* ZrCl₄ on clean Ta(110), molecular adsorbate, areal density 0.81 nm⁻²: r2SCAN+rVV10 (remark: partly dissociated, with a bond stretched by over 18%) shortest interfacial Zr-Ta bond, adsorbate Zr to substrate Ta 2.40 Å, shortest interfacial Cl-Ta bond, adsorbate Cl to substrate Ta 2.55 Å, largest change in Zr–Cl bond distance upon adsorption 0.540 Å